DFT results

Formula; System; Theory; Bader partial charge on the reacting Ti atom in the transition-state structure [e]; Bader partial charge on the reacting Mo atom in the transition-state structure [e]; Bader partial charge on the reacting Cl atom in the transition-state structure [e]
bare TiN(100) slab; "reaction MoCl5 → MoCl4* + Cl* at a full inhibitor layer of benzoic acid (bound by PhCOOH → C7H5O2* + ½ H2; 5.6 per nm²), less one molecule per cell,, surface cell area 1.78 nm²"; r²SCAN+rVV10; 1.98; 1.64; -0.65